Computed values

crystal; symmetry; functional; result
Cs2Ga2AsPO; Cm; r²SCAN; "average nearest-neighbor distance around As (CN = 3) 2.518 angstrom; average nearest-neighbor distance around P (CN = 3) 2.448 angstrom"
Nb3AsS6; P21/m; r²SCAN; average nearest-neighbor distance around As (CN = 3) 2.346 angstrom
ordered LaCuAs0.75P0.25; Imm2; r²SCAN; average nearest-neighbor distance around As (CN = 3) 2.396 angstrom
Te6As7P; Pm; rev-vdW-DF2; "average nearest-neighbor distance around As (CN = 3) 2.744 angstrom; average nearest-neighbor distance around P (CN = 3) 2.538 angstrom"